Simulation summary

crystal & symmetry & system & method & remark & result \\
\hline
otherwise clean Si0.5Ge0.5(001)-(2×1) strained to the Si lattice constant (−2.0%) & - & reaction SnH3* → SnH2* + H* (decomposition of an adsorbed fragment; the group's H moves to a surface Si atom that is three or more bonds from its site, and its Sn atom bonds to a surface Si atom that is two bonds from its site) at the two atoms of one dimer (Si-SnH3 and Si-H), 2.36 nm² surface cell & r2SCAN+rVV10 & one random arrangement of the alloy & zero-point correction to the activation barrier -0.03 eV \\
amorphous InGaZnO_x (In/Ga/Zn molar ratio 5/1/6) & - & O atom (neighbours Zn at 1.96 Å (which has 4 O), Zn at 1.98 Å (4 O), Zn at 2.01 Å (5 O), In at 2.13 Å (5 O)), sample 6, generated by quenching, no defect introduced, smeared by 1 eV, energy axis anchored to the peak position measured for ZnO & r2SCAN with half a core hole & such values missed their lab check; a learned potential made the glass & O K-edge absorption onset at a cross section of 0.25 Mb 531.97 eV; intensity-weighted mean energy of the O K-edge absorption (528–548 eV) 538.73 eV; photon energy of the 1st of 3 absorption maxima at the oxygen K edge 534.9 eV; energy of the 2nd of 3 maxima in the oxygen K-edge X-ray absorption spectrum 537.2 eV; oxygen K-edge NEXAFS peak position (3rd peak out of 3) 544.2 eV \\
α-Ga2O3 (R-3c) with Zr on 6.25% of the Ga sites (2.6×10²¹ cm⁻³) & - & periodic array of neutral dopants, at the undoped r2SCAN lattice, no spin-orbit coupling & TASK on r2SCAN geometries & not checked against measurements; dopant states pin the Fermi level, so the carrier count is an estimate & mean energy of the lowest Zr d level in the conduction band above the valence band edge 6.42 eV; E_d,min − E_V for the lowest Zr d level in the conduction band 6.31 eV; maximum energy of the lowest Zr d-derived band within the conduction band above E_VBM 6.46 eV; filling of the lowest zirconium d level in the conduction band 6 %; fraction on Zr of the lowest Zr d level in the conduction band 65 % \\
free-standing ZrO2 slab (parent phase: monoclinic P21/c, orientation: (-111), cation layers: 6) & - & bare, 1 La_Zr and 1 F_O per surface cell of 44 Å², dopants in the cation layer just below the surface & r2SCAN+rVV10 & not checked against measurements & effective coordination number averaged over La sites 6.7; average length of the bonds formed by lanthanum 2.370 Å; mean Bader charge q_B of lanthanum 2.15 e; mean number of cations bound to F 3; average length of the bonds formed by fluorine 2.270 Å; mean Bader charge q_B of fluorine -0.80 e \\
interstitial O near the interface of monoclinic ZrO2(001) on amorphous SiO2 & - & 4.1 Å into the amorphous SiO2 from interface 1, bonded to 2 Si at charge 0, bonded to 2 Si at charge -2 & HISS & one site in one model; includes a wider rearrangement of the stack; the defect moves or rebonds away from this site; not converged with the cell's size; its depth differs with its charge; the same calculation in HSE06 missed its lab check & trap energy above the monoclinic ZrO2 valence band, 0/-2 transition 3.40 eV \\
4H-SiC & P63mc & vacancy of C next to interstitial H, on the quasi-cubic site of C, net spin 1 μB at charge 0 and 0 μB at charge -1 & HSE06 & such barriers missed their lab check, and real ones can be far lower & classical electron-capture energy barrier from the crossing of the configuration-coordinate curves, initial charge 0 0.01 eV; non-radiative electron-capture barrier by Marcus theory, starting from charge state 0 0.01 eV \\
bare Al(111) slab & - & C atom (in CH3; bonded to 3 H, and to Al of the surface) of the adsorbed product of the step Pt(MeCp)Me3 → Pt(MeCp)Me2* + Me*, adsorption density 0.91 nm⁻² & r2SCAN ΔSCF on r2SCAN+rVV10 geometries & not checked against measurements; the product may have lower forms & core-level C 1s binding-energy shift (relative to C bonded to 3 H and C in gaseous Pt(MeCp)Me3, after adding the adsorbate-free surface's work function) -3.67 eV; initial-state part of the C 1s shift (relative to C bonded to 3 H and C in gaseous Pt(MeCp)Me3, after adding the adsorbate-free surface's work function) -0.95 eV; final-state (screening) part of the C 1s shift (relative to C bonded to 3 H and C in gaseous Pt(MeCp)Me3, after adding the adsorbate-free surface's work function) -2.72 eV \\
amorphous InGaZnO_x (In/Ga/Zn molar ratio 1/4/1) & - & O atom (bonded to 1 In and 2 Ga; 3.48 Å from the defect) at interstitial H (charge -1; as a hydroxyl; nearest metals Ga at 2.3 Å, Ga at 2.4 Å, Ga at 2.6 Å, Ga at 2.7 Å and Ga at 2.8 Å) & LAK on r2SCAN geometries & such values missed their lab check; a learned potential made the glass; metals trap two of the electrons, and in HSE06 such forms are almost never as stable as charge +1; includes a lasting rearrangement of the glass & C_Q (e²qQ/h) of ¹⁷O 6.35 MHz \\
substitutional zirconium on an tantalum site in a-Ru37Ta37N26 & - & averaged over sites & PBEsol on r2SCAN geometries & not checked against measurements; a learned potential made the glass; only 2 sites gave a value & E_sub (vs. bulk Zr and bulk Ta) -0.68 eV \\
alpha-quartz SiO2 & P3221 & substitutional hafnium on the silicon site neighboring substitutional nitrogen on the oxygen site (Hf_Si–N_O), charge +2, spin 1/2, about C1 symmetry, nucleus: Hf with 5 O at 1.87 to 2.47 Å and 1 N at 2.15 Å, part of the defect, 2.15 Å from the atom with the most spin & HSE06 & the isotropic part lacks core polarization & smallest-magnitude principal value of the ¹⁷⁷Hf hyperfine tensor -21.6 MHz; intermediate-magnitude principal value of the ¹⁷⁷Hf hyperfine tensor -26.5 MHz; largest-magnitude principal value of the ¹⁷⁷Hf hyperfine tensor -27.8 MHz \\
hydroxylated monoclinic HfO2(-111) slab carrying 2.3 bridging and 2.3 terminal OH groups per square nanometer & - & band of the bend of OH bonded to two Hf (the 4th highest in wavenumber of 4 such; one mode per cell) at the reacting site after the step O-H* + RuCp2 → O-Ru(C5H5)* + CpH, cell area 1.3 nm² & r2SCAN+rVV10 & not checked against measurements; the product may have lower forms & surface-normal component of the infrared intensity per cell 39 km/mol \\
non-crystalline In-Ga oxide of metal composition In:Ga = 1:5 & - & O atom (bonded to 3 Ga; 3.24 Å from the defect) at an O vacancy (charge +2; the missing O was bonded to 3 Ga; nearest metals Ga at 1.6 Å, Ga at 2.4 Å, Ga at 3.1 Å, In at 3.3 Å and Ga at 3.6 Å) & r2SCAN & not checked against measurements; a learned potential made the glass; includes a lasting rearrangement of the glass; without the cell's charged background, about 0.2 eV higher per unit of positive charge; with the core hole its sign may differ & initial-state O 1s core-level binding energy shift relative to the O average in the defect-free film 0.83 eV; O 1s binding energy shift in the initial-state approximation, relative to the same atom without the defect -0.11 eV \\
H-terminated Ge(111) (one H per surface Ge atom) & - & etch step (*Ge)SiH3 + HCl(g) → *GeH + SiH3Cl(g) (HCl breaking the last Si-Ge back bond), 1.25 nm² surface cell & r2SCAN+rVV10 & its k-points omit Γ, so the gap may be too wide & vacuum-aligned HOMO level of the starting slab -4.67 eV; vacuum-referenced lowest unoccupied eigenvalue of the slab prior to the step -3.19 eV; top of the slab's occupied states relative to vacuum at the end of the step, with any evolved gas removed -4.69 eV \\
rhombohedral LaAlO3 & - & substitutional niobium on the lanthanum site (Nb_La) & r2SCAN with HSE06 band edges & less sure for a partly filled d or f shell; r2SCAN misplaces the host's 4f levels; the host's gap may be too narrow & (+2/+1) charge transition level above the VBM 2.80 eV; (+2/+1) charge transition level below the CBM 2.52 eV; (+1/0) charge transition level above the VBM 3.42 eV; (+1/0) charge transition level below the CBM 1.90 eV; (0/-1) charge transition level above the VBM 4.90 eV; (0/-1) charge transition level below the CBM 0.42 eV \\
zinc-blende GaP & F-43m & N on P's site next to Si on Ga's site, in its lowest form at each charge & HSE06 & not checked against measurements & algebraically smallest eigenvalue of P_ij, the elastic dipole tensor, in the 0 charge state (positive if the crystal expands) -13.6 eV; second-largest principal component of the elastic dipole tensor for charge state 0 (positive if the defect expands the lattice) -13.3 eV; largest principal value of the elastic dipole tensor in charge state 0 (positive for lattice expansion) -13.3 eV \\
V_O with added F near the a-HfO2/a-SiO2 interface (model 2) & - & in the amorphous HfO2, 0.3 Å away from interface 1 & r2SCAN & one site in one model; a lower structure may be missing; not checked against measurements & reaction energy of passivation with F2 as the atomic reservoir, E_F at midgap of amorphous HfO2 (negative if exothermic) -4.89 eV; ΔE of the reaction defect + HF → passivated defect + 1/2 H2 at E_F = midgap of amorphous HfO2 (ΔE < 0 exothermic) -2.07 eV \\
GaAs & - & substitutional boron on the gallium site neighboring hydrogen in an interstitial position (B_Ga–H_i), charge 0, spin 1/2, about C3v symmetry, nucleus: B with 1 H at 1.23 Å and 3 As at 2.12 Å, part of the defect, 3.25 Å from the atom with the most spin & PBEsol on HSE06 geometries & - & isotropic component of the boron-11 hyperfine interaction 87.4 MHz; A_dip(¹¹B) (A∥ = A_iso + 2A_dip) 10.5 MHz; ¹¹B quadrupolar coupling constant C_Q -1.26 MHz; Voronoi spin population of the atom 0.105 electrons \\
cubic AuAl2 & Fm-3m & diffusion of interstitial sulfur, stable configuration: substitutional S on the Au sublattice plus the ejected Au atom & r2SCAN+rVV10 + harmonic transition-state theory on rescaled r2SCAN geometries and vibrations & not checked against measurements; the lowest interstitial has a host atom off its site, which may take a high barrier to reach; in the undisturbed crystal it would dissolve less, bind to vacancies more strongly and perhaps move faster; most of the impurity would be trapped at vacancies, so a measured diffusivity would be lower & log₁₀ D (D in m²/s) at 100 °C -17.4; log₁₀ D (D in m²/s) at 400 °C -12.2; log₁₀ D (D in m²/s) at 800 °C -9.8; effective activation energy of diffusivity, −k_B d(ln D)/d(1/T), at 400 °C 0.86 eV; log10 D_0 (D_0 in m²/s, T = 400 °C) -5.8 \\
non-crystalline In-Zn oxide of metal composition In:Zn = 1:3 & - & Zn atom (bonded to 4 O; 3.40 Å from the defect) at an O vacancy with one H 2.2 Å away (charge -1; as H on metal; the missing O was bonded to 1 In and 3 Zn; the metals nearest to the vacant site are Zn at 1.6 Å, In at 1.9 Å, Zn at 2.1 Å, Zn at 2.2 Å and Zn at 3.2 Å) & LAK on r2SCAN geometries & such values missed their lab check; a learned potential made the glass; the structure isn't a minimum in HSE06; it may ionize in a larger cell; metals trap two of the electrons, and in HSE06 such forms are almost never as stable as charge +1 & ⁶⁷Zn NMR quadrupolar coupling parameter C_Q 14.8 MHz \\
the gas-phase insertion MoO2Br2 + SiHCl → MoO2(SiHBrCl)Br & - & - & PW6B95-D3(BJ)//ωB97X-D3(BJ) & the same calculation in ωB97M-V missed its lab check on activation energies & H(TS) − ΣH(isolated starting reactants) at 298 K for step 2 of 2 on the singlet path -154.3 kJ mol⁻¹ \\
second intermediate in the aqueous cleavage of the Si-Ge bond of SiH-Ge at a corner of a ten-atom cage cut from silicon and capped with H, as on a (111) face, with Si elsewhere (a cluster model of SiGe) by F⁻ & - & 3 further explicit waters, etchant at 1 mol/L, associative path; at this point: with the bond broken and a new group on the center & B3LYP-D4/C-PCM & - & interatomic distance r(Si-Ge) for the bond to the departing group 3.541 Å; Si–F bond distance (new bond) 1.697 Å; angle between the newly bound group and the leaving group at the reaction center 167 deg \\
Co diffusion along the coincidence interface of Cu(001) with TiN(001) & - & surface cell ratio 13:9, misorientation 33.7°, ε1 = 1.5% and ε2 = 1.5% in TiN & RPBE & the same calculation in r2SCAN missed its lab check; an idealized interface & ΔE_sub of Co relative to the most stable Co state there 0.00 eV; relative energy of the substitutional Co–vacancy pair on Cu sites, referenced to the most stable Co state there 0.37 eV \\
hexagonal NbN & P-6m2 & rhenium diffusion by exchange with a vacancy, substitutional on the Nb site, paired with V_Nb & PBEsol on r2SCAN geometries & the same calculation in r2SCAN missed its lab check & E_a for diffusion at constant c_v 3.05 eV \\
ceria (CeO2) & - & substitutional beryllium on the cerium site (Be_Ce) & DD-RSH-CAM & r2SCAN misplaces the host's 4f levels; a charge may not be stable & (+4/+3) charge transition level above the VBM 1.55 eV; (+4/+3) charge transition level below the CBM 3.58 eV; (+3/+2) charge transition level above the VBM 1.78 eV; (+3/+2) charge transition level below the CBM 3.36 eV \\